First-principles data

(101) face of α-cristobalite (SiO2) bearing 4.9 NH2 groups per square nanometer, reaction Ru(tmm)(CO)3 → Ru(tmm)(CO)2* + CO (Ru(tmm)(CO)3 = tricarbonyl(trimethylenemethane)ruthenium), A = 1.63 nm² per cell by HSE06-D3(BJ)//r2SCAN+rVV10 (remark: not checked against measurements; the slab has a lower form; the surface is metastable, as it has a lower form) -> adsorbed-product state energy with respect to the isolated reactants 0.24 eV, E(separated products) − E(separated reactants) 0.35 eV, energy cost of desorbing the volatile by-product 0.11 eV
clean TiN(100), reaction [C2H4S2]H* + Ru(EtCp)2 → [C2H4S2]Ru(EtCp)* + EtCpH (Ru(EtCp)2 = bis(ethylcyclopentadienyl)ruthenium) at a full inhibitor layer of 1,2-ethanedithiol (bound by ethanedithiol → C2H5S2* + ½ H2; 3.4 per nm²), A = 1.78 nm² per cell by rev-vdW-DF2//r2SCAN+rVV10 (remark: not checked against measurements; other bonds change too; the reference layer relaxed to a lower form) -> adsorbed-product state energy with respect to the isolated reactants 0.57 eV, E(separated products) − E(separated reactants) 0.31 eV